Calculated properties

formula & system & method & remark & result \\
\hline
bare Pnma-NiSi(010) (b < a, c) & reaction Hf(NMe2)4 → C8H23HfN4* + H* (by C-H scission; Hf(NMe2)4 = tetrakis(dimethylamido)hafnium) at a full inhibitor layer of butanethiol (bound by BuSH → C4H9S* + H*; 4.4 per nm²), 1.13 nm² periodic slab model & r²SCAN+rVV10 & not checked against measurements; a product has no bond to the surface, and might desorb; the slab has a lower form & E(adsorbed products) − E(separated reactants) 0.96 eV \\
pristine Ru(0001) & MoO2Cl2 adsorbed on a full inhibitor layer of butanal (bound by butanal → C4H7O* + ½ H2; 3.8 per nm²), 1.57 nm² periodic slab model & transition-state theory on rev-vdW-DF2//r²SCAN+rVV10 & not checked against measurements; with estimated vibrations & Arrhenius activation energy of molecular desorption at 400 °C 1.09 eV; log10 of the molecular desorption rate constant in s⁻¹ at 250 °C 6.9; log10 of the molecular desorption rate constant in s⁻¹ at 400 °C 9.3; log10 of the molecular desorption rate constant in s⁻¹ at 550 °C 10.7 \\
amorphous HfO2 with 6.7 OH per nm² & reaction acetone → C3H5O* + H* (as an enolate), 1.19 nm² cell & r²SCAN+rVV10 & one patch of a glass that a learned potential made & Bader net atomic charge of the reacting Hf at the saddle point 2.74 e; Bader net atomic charge of the reacting C at the saddle point -0.21 e; Bader net atomic charge of the reacting H at the saddle point 0.48 e \\
amorphous MoO3 surface bearing 4.1 OH groups per square nanometer, a model of the native oxide on Mo metal & reaction O-H* + MoO2Cl2 → O-MoO2Cl* + HCl at a full inhibitor layer of acetic acid (bound by AcOH + OH* → C2H3O2* + H2O; 4.1 per nm²), less one molecule per cell,, 1.46 nm² periodic slab model & r²SCAN+rVV10 & not checked against measurements; a structure isn't fully relaxed; from a constrained structure, not a true saddle; one patch of a glass that a learned potential made; the reference layer relaxed to a lower form & transition-state energy relative to the separated reactants -0.22 eV; reaction barrier from the adsorbed state 0.43 eV; ΔETS, inhibited minus uninhibited surface, each at its best site -0.25 eV \\
clean TiN(100) & MoCl5 adsorbed on a full inhibitor layer of butylsilane (bound by SiH3(nBu) → SiC4H11* + ½ H2; 5.6 per nm²), less one molecule per cell,, 1.78 nm² periodic slab model & transition-state theory on rev-vdW-DF2//r²SCAN+rVV10 & not checked against measurements; the adsorbed precursor is ionized, so this holds only at about one per cell; with estimated vibrations & Arrhenius activation energy of molecular desorption at 400 °C 0.77 eV; log10 of the molecular desorption rate constant in s⁻¹ at 250 °C 9.4; log10 of the molecular desorption rate constant in s⁻¹ at 400 °C 11.1; log10 of the molecular desorption rate constant in s⁻¹ at 550 °C 12.1 \\
hydroxylated rutile SnO2(110), with 4.7 terminal OH and 4.7 bridging OH per nm² & reaction O-H* + MoCl5 → O-MoCl4* + HCl, 1.29 nm² cell, gas at 10 Pa & transition-state theory on r²SCAN+rVV10 & this method missed its lab check on sticking probabilities; includes a surface proton's move; other bonds change too; sensitive to the slab's thickness; the saddle may be that of another motion & Arrhenius Ea of the reaction from the adsorbed state at 250 °C 0.77 eV; base-10 logarithm of the Arrhenius A factor for reaction from the adsorbed precursor state in s⁻¹ at 250 °C 13.3; decadic logarithm of the rate coefficient in s⁻¹ for reaction out of the adsorbed state at 250 °C 5.9 \\
(0001) face of beta-Si3N4 with a mixed termination of 6.0 Cl and 6.0 NH per square nanometre & reaction HfCl4 → HfCl4 (which only trades Cl with the surface, and is left with no bond to it), 1.50 nm² surface unit cell, gas-phase pressure of 10 Pa & transition-state theory on optB88-vdW//r²SCAN+rVV10 & r2SCAN+rVV10 missed its lab check on sticking probabilities; a product has no bond to the surface, and might desorb & log kb (base 10, backward reaction, s⁻¹) at 250 °C -3.1 \\
pristine Cu(111) & reaction [C5H7O2]* + Ru(chd)(CO)3 → [C5H7O2]Ru(chd)(CO)2* + CO (Ru(chd)(CO)3 = tricarbonyl(1,3-cyclohexadiene)ruthenium) at a full inhibitor layer of acetylacetone (enol) (bound by Hacac → C5H7O2* + ½ H2; 2.7 per nm²), 1.48 nm² surface unit cell, gas-phase pressure of 10 Pa & transition-state theory on optB88-vdW//r²SCAN+rVV10 & not checked against measurements; a structure isn't fully relaxed; from a constrained structure, not a true saddle; with estimated vibrations & decadic logarithm of the rate coefficient in s⁻¹ for reaction out of the adsorbed state at 250 °C -5.4 \\
Cu2O(100) with 5.6 bridging OH per nm² (a model of copper's native oxide), carrying the product of Ru(C6H6)(chd) → C12H13Ru* + H* (by C-H scission, and then H2O leaves to the gas, taking the surface's OH with it) & H2 adsorbed, 1.43 nm² periodic slab model & r²SCAN+rVV10 & the precursor's own reaction is doubtful & adsorption-induced change in cell dipole moment, positive with the positive end outward 0.01 e Å; adsorption-energy ZPE correction 0.07 eV; harmonic entropy change of adsorption, ΔS_ads(250 °C, 1 bar) -80 J/(mol K) \\
pristine Co(0001) & reaction Mo(cht)(CO)3 → Mo(cht)(CO)2* + CO* (Mo(cht)(CO)3 = tricarbonyl(cycloheptatriene)molybdenum), 0.84 nm² periodic slab model & rev-vdW-DF2//r²SCAN+rVV10 & not checked against measurements & reaction energy from the separated reactants to the adsorbed products, with the surface annealed -3.26 eV \\
pristine Mo(110) & MoF6 adsorbed on a full inhibitor layer of acetic acid (bound by AcOH → C2H3O* + O* + ½ H2; 3.9 per nm²), 1.54 nm² surface unit cell, gas-phase pressure of 10 Pa & transition-state theory on optB88-vdW//r²SCAN+rVV10 & not checked against measurements; the adsorbed precursor is ionized, so this holds only at about one per cell; with estimated vibrations & log10 of the equilibrium fractional coverage of the molecular (non-dissociated) precursor state at 400 °C, ignoring its reactions -3.3 \\
clean distorted cubic-phase TaN(100) & reaction Hacac → C5H8O2* (in which its C bonds to the surface's N; Hacac = acetylacetone (enol)), 1.54 nm² surface unit cell, gas-phase pressure of 10 Pa & transition-state theory on rev-vdW-DF2//r²SCAN+rVV10 & this method missed its lab check on sticking probabilities; a structure isn't fully relaxed; its electronic state is in doubt; the ideal slab's distortion is peculiar to this cell; with estimated vibrations & decadic logarithm of the rate coefficient in s⁻¹ for reaction out of the adsorbed state at 250 °C -3.3 \\
bare W(110) & reaction [C5H14NSi]* + Al(iBu)3 → iBu* + [C5H14NSi]Al(iBu)2* (Al(iBu)3 = triisobutylaluminium) at a full inhibitor layer of (dimethylamino)trimethylsilane (bound by SiMe3(NMe2) → SiC5H14N* + ½ H2; 2.0 per nm²), 1.48 nm² cell & rev-vdW-DF2//r²SCAN+rVV10 & not checked against measurements & transition-state energy relative to the separated reactants 2.05 eV; reaction barrier from the adsorbed state 2.78 eV; E(adsorbed products) − E(separated reactants) 0.76 eV \\
a-Si2N2O surface with 1.7 NH2 nm⁻², 3.4 OH nm⁻² and 3.4 NH nm⁻² & reaction O-H* + Ru(PhEt)(Et-chd) → O-Ru(PhEt)(Et-chd·H)* (Ru(PhEt)(Et-chd) = (1-ethyl-1,4-cyclohexadiene)(ethylbenzene)ruthenium), 1.18 nm² surface unit cell, gas-phase pressure of 10 Pa & transition-state theory on rev-vdW-DF2//r²SCAN+rVV10 & this method missed its lab check on sticking probabilities; a lower path may exist; its edge-sharing tetrahedra may be unusually reactive; one patch of a glass that a learned potential made; the product can fall back, so it assumes a further step that takes 1 s; the slab has a lower form & log10 of the net rate per site in s⁻¹ at 150 °C, ignoring competing reactions -14.6; log10 of the net rate per site in s⁻¹ at 250 °C, ignoring competing reactions -14.9; log10 of the net rate per site in s⁻¹ at 350 °C, ignoring competing reactions -15.1; log10 of the net rate per site in s⁻¹ at 450 °C, ignoring competing reactions -15.3 \\
O-Co(C5H5)*-modified a-Al2O3 (7.2 OH per square nanometre), the chemisorbed product of O-H* + CoCp2 → O-Co(C5H5)* + CpH & reaction Co(C5H5)* + H2 → CoH* + CpH, 1.11 nm² periodic slab model & r²SCAN+rVV10 & its electronic state is in doubt; one patch of a glass that a learned potential made; the precursor's own reaction is doubtful; the reference surface isn't in its lowest form; the reference surface relaxed to a lower form; the slab has a lower form; the surface rearranged as it relaxed & interatomic distance across the newly formed Co–H bond in the relaxed product 1.57 Å \\
amorphous SiO2 with 4.1 OH per nm² & reaction O-[C6H15Si]* + Ru(EtCp)2 → O-Ru(EtCp)* + [C6H15Si]EtCp (Ru(EtCp)2 = bis(ethylcyclopentadienyl)ruthenium) at a full inhibitor layer of (tert-butyl)(dimethylamino)dimethylsilane (bound by SiMe2(tBu)(NMe2) + H* → SiC6H15* + C2H7N; 2.1 per nm²), 1.45 nm² cell & HSE06-D3(BJ)//r²SCAN+rVV10 & not checked against measurements; from a constrained structure, not a true saddle; one patch of a glass that a learned potential made; the slab has a lower form & transition-state energy relative to the separated reactants 5.55 eV; reaction barrier from the adsorbed state 6.44 eV \\
germanium (100) surface, 2×1 dimer reconstruction, with one hydrogen atom on each dimer atom & reaction HfCl4 → HfCl3* + Cl*, 1.28 nm² surface unit cell, gas-phase pressure of 10 Pa & transition-state theory on HSE06-D3(BJ)//r²SCAN+rVV10 & r2SCAN+rVV10 missed its lab check on sticking probabilities; with estimated vibrations & decadic logarithm of the rate coefficient in s⁻¹ for reaction out of the adsorbed state at 250 °C -5.1 \\
AlN(0001), with NH2 on three in four of the top Al atoms and NH3 on the rest, carrying the product of N-H* + Ru(EtCp)(dmpd) → N-Ru(EtCp)* + Hdmpd & reaction Ru(EtCp)* + H2 → RuH* + EtCpH, 1.00 nm² surface unit cell, gas-phase pressure of 10 Pa & transition-state theory on rev-vdW-DF2//r²SCAN+rVV10 & not checked against measurements; a lower path may exist; a structure isn't fully relaxed; the polar slab has an unscreened field; the precursor's own reaction is doubtful; the product can fall back, so it assumes a further step that takes 1 s; the saddle covers only part of the step; the saddle may be that of another motion & log10 of the net rate per site in s⁻¹ at 150 °C, ignoring competing reactions -23.2; log10 of the net rate per site in s⁻¹ at 250 °C, ignoring competing reactions -20.8; log10 of the net rate per site in s⁻¹ at 350 °C, ignoring competing reactions -18.0; log10 of the net rate per site in s⁻¹ at 450 °C, ignoring competing reactions -14.5 \\
w-CoO(0001) with a bridging OH density of 5.7 × 10¹⁴ cm⁻² (Co native oxide model) & reaction [C6H6N]* + Ru(tmm)(CO)3 → [C6H6N]Ru(tmm)(CO)2* + CO (Ru(tmm)(CO)3 = tricarbonyl(trimethylenemethane)ruthenium) at a full inhibitor layer of aniline (bound by aniline + OH* → C6H6N* + H2O; 3.6 per nm²), less one molecule per cell,, 1.40 nm² surface unit cell, gas-phase pressure of 10 Pa & transition-state theory on r²SCAN+rVV10 & not checked against measurements; a higher saddle may lie on the way; from a constrained structure, not a true saddle; other bonds change too; the constraint may raise the top; with estimated vibrations & log10 of the net rate per site in s⁻¹ at 150 °C, ignoring competing reactions -36.8; log10 of the net rate per site in s⁻¹ at 250 °C, ignoring competing reactions -30.1; log10 of the net rate per site in s⁻¹ at 350 °C, ignoring competing reactions -25.5 \\
Si(100)-2×1 fully covered by H–Si–Si–NH2 dimers with the same orientation along the row & HfCl4 adsorbed on a full inhibitor layer of butanethiol (bound by BuSH + NH2* → C4H9S* + NH3; 3.4 per nm²), less one molecule per cell,, 1.18 nm² periodic slab model & r²SCAN+rVV10 & not checked against measurements & molecular adsorption energy, E(surface + molecule) − E(surface) − E(molecule) -1.47 eV \\
bare NiAl(110) & HfCl4 adsorbed on a full inhibitor layer of butanethiol (bound by BuSH → C4H9S* + ½ H2; 6.5 per nm²), 0.92 nm² cell & optB88-vdW//r²SCAN+rVV10 & not checked against measurements & molecular adsorption energy, E(surface + molecule) − E(surface) − E(molecule) -0.45 eV \\
Si0.5Ge0.5(100) with OH on the Si end and H on the Ge end of each dimer, placed on alternate sides of the row & reaction O-[C3H9Si]* + HfCl4 → O-HfCl3* + [C3H9Si]Cl at a full inhibitor layer of (dimethylamino)trimethylsilane (bound by SiMe3(NMe2) + H* → SiC3H9* + C2H7N; 3.3 per nm²), 1.22 nm² periodic slab model & r²SCAN+rVV10 & not checked against measurements; one random arrangement of the alloy & E(adsorbed products) − E(separated reactants) 1.76 eV; overall reaction energy, separated reactants to separated products 0.09 eV \\
hydroxylated ZrO2(-111) in the monoclinic phase, with 4.5 bridging OH/nm² & reaction MoCl5 → MoCl4* + Cl* at a full inhibitor layer of ethanol (bound by EtOH + OH* → C2H5O* + H2O; 4.5 per nm²), 1.33 nm² periodic slab model & optB88-vdW//r²SCAN+rVV10 & not checked against measurements; in the adsorbed product the ligand only bridges to the surface & E(adsorbed products) − E(separated reactants) -1.07 eV \\